formula	symmetry	functional	remark	maximum zone-center phonon frequency (no LO-TO splitting) [cm⁻¹]
V₃N	No. 182	r2SCAN meta-GGA	without LO-TO splitting	682
NiCuSb₂	No. 164	CHGNet 0.3.0 (machine-learned potential)	without LO-TO splitting	171
YScPtPd	No. 216	vdW-DF2	without LO-TO splitting	185
LaAuO	No. 129	HSE06 hybrid DFT	without LO-TO splitting	445